Computed values

Within DFT (r2SCAN), Ga3AlN4 (space group P-43m, No. 215) (biaxially strained by +1.6% in the (001) plane) is found to have a lowest optical phonon frequency at Γ (imaginary shown as negative) of 185.8 cm-1, an orientation-averaged phonon thermal conductivity at 300 K of 116.1 W/mK, a phonon thermal conductivity κ_ph in the plane normal to c at 300 K of 117.2 W/mK, a c-axis lattice thermal conductivity at 300 K of 113.9 W/mK and an average κ_L at 300 K (isotopically pure) of 127.2 W/mK.

Within PET-MAD-S 1.6 (machine-learned potential), Ga6N2P2SbAs (space group P1, No. 1) (at the lattice parameters of Al6N2P2SbAs) is found to have a lowest optical phonon frequency at Γ (imaginary shown as negative) of 71.50 cm-1.

Ba3Se2Te (space group P-3m1, No. 164) was studied in DFT (PBEsol), where its lowest optical phonon frequency at Γ (imaginary shown as negative) equals 58.80 cm-1, its average ε_∞ equals 5.822, its orientation-averaged phonon thermal conductivity at 300 K equals 4.582 W/mK, its phonon thermal conductivity κ_ph in the plane normal to c at 300 K equals 4.385 W/mK, its c-axis lattice thermal conductivity at 300 K equals 4.973 W/mK and its average κ_L at 300 K (isotopically pure) equals 4.660 W/mK.

Fr2LiTl3Cl6 (space group Amm2, No. 38) was studied in DFT (r2SCAN), where its lowest optical phonon frequency at Γ (imaginary shown as negative) equals -190.7 cm-1, its average ε_∞ equals 3.008 and its directionally averaged long-wavelength refractive index equals 1.734.

TiWSSe3 (space group P3m1) was studied in GFN1-xTB (tight binding) (remark: doubtful: it relaxed to a cell whose proportions differ from the given one's by over 8%), where its lowest optical phonon frequency at Γ (imaginary shown as negative) equals 30.19 cm-1.

Rb4CsH5 (space group R-3m, No. 166) was studied in optB88-vdW, where its lowest optical phonon frequency at Γ (imaginary shown as negative) equals 27.40 cm-1.

BaSi2 (space group P6/mmm, No. 191) (+1% strain along the [11-20] axis, no transverse cell relaxation) was studied in MACE-MPA-0 (machine-learned potential), where its lowest optical phonon frequency at Γ (imaginary shown as negative) equals -92.63 cm-1.

CuIn4 (space group Pm-3m, No. 221) was studied in PET-OMat-S (machine-learned potential), where its lowest optical phonon frequency at Γ (imaginary shown as negative) equals 11.60 cm-1.

CaYPt4In2 (space group P-6m2, No. 187) was studied in PET-OMat-S (machine-learned potential), where its lowest optical phonon frequency at Γ (imaginary shown as negative) equals 47.24 cm-1.

Within WC, Pt2ZnGa2 (space group P-3m1) is found to have a lowest optical phonon frequency at Γ (imaginary shown as negative) of 84.77 cm-1.

Within DFT (PBEsol), ZnSc2InN (space group P4/mmm, No. 123) is found to have a lowest optical phonon frequency at Γ (imaginary shown as negative) of 52.86 cm-1, an e-ph resistivity at 300 K (I ∥ ab) of 32.39 uOhm cm, a c-axis ρ_e-ph at 300 K of 45.96 uOhm cm, an EPC constant λ of 0.335 and a 300 K electron mean free path of 6.422 nm.

Li2CdGeS2Te2 (space group Fmm2, No. 42) was studied in DFT (PBEsol), where its lowest optical phonon frequency at Γ (imaginary shown as negative) equals 41.83 cm-1.